Crystal; Symmetry; Case; Method; Result
ZrSrO2; R3m; -; MACE-MPA-0 (machine-learned potential); volume 18.1 Å³/atom
AlPtMo6; Pm-3; uniaxial strain ∥ [110]: +3%, transverse dimensions constant; PET-OMat-S (machine-learned potential); "energy relative to the unstrained cell 13.36 meV/atom; uniaxial stress, positive in tension 8.995 GPa"